Cd₅SeTe₄ [R3m] by SevenNet-l3i5 (machine-learned potential) (remark: without LO-TO splitting) => highest Γ-point phonon frequency 167 cm^-1
Sr2HfZrN4 [C2/m] by PET-OMAD-S (machine-learned potential) (remark: without LO-TO splitting) => highest Γ-point phonon frequency 597 cm^-1